Calculated properties

When Be4Ti2O7 in Cmc21 is calculated with DFT (r2SCAN), the net magnetization is 0.15 μB/atom.
When the Pt-Tl-Bi compound Pt2TlBi3 in P-3m1, no. 164 is calculated with r2SCAN+rVV10, the net magnetization is 0.00 μB/atom.
When yttrium rhodium carbide (YRhC) in P4_2/mmc, no. 131 is calculated with DFT (r2SCAN), the net magnetization is 0.00 μB/atom.
When Ca2OCl2 in C2/c is calculated with DFT (r2SCAN), the net magnetization is 0.00 μB/atom.
We ran r2SCAN+U on aluminum titanium vanadium oxide (Al2TiV2O10) in P2_1/m, no. 11 and found that its net magnetization is 0.00 μB/atom.
When CsAgSnTe3 in C2/c is calculated with r2SCAN+rVV10, the net magnetization is 0.00 μB/atom.
When CdI2Sb2 in R-3m, no. 166 is calculated with vdW-DF-cx, the net magnetization is 0.00 μB/atom.
When BaAg2SiTe4 in I-42m is calculated with r2SCAN+rVV10, the net magnetization is 0.00 μB/atom.
We ran r2SCAN+rVV10 on AsScSe3 in Pnma, no. 62 and found that its net magnetization is 0.00 μB/atom.
We ran r2SCAN+rVV10 on AsIn3Se6 in P-1, no. 2 and found that its net magnetization is 0.00 μB/atom.
When bismuth cobalt manganese oxide (Bi2CoMnO6) in P2_1/c, no. 14 is calculated with r2SCAN+U, the net magnetization is 0.60 μB/atom.
When calcium tin oxide (CaSnO3) in Pnma, no. 62 is calculated with hybrid DFT (HSE06), the net magnetization is 0.00 μB/atom.
When BiCaGeLa4Pb2 in C2/m, no. 12 is calculated with DFT (r2SCAN), the net magnetization is 0.00 μB/atom.
When rhodium telluride (RhTe2) in R-3m, no. 166 is calculated with vdW-DF-cx, the net magnetization is 0.00 μB/atom.
When Mg3(SeO4)2F2 in P21/c is calculated with hybrid DFT (HSE06), the net magnetization is 0.00 μB/atom.
We ran DFT (r2SCAN) on the Fe-Ni-Pt compound FeNiPt in P3_112, no. 151 and found that its net magnetization is 1.39 μB/atom.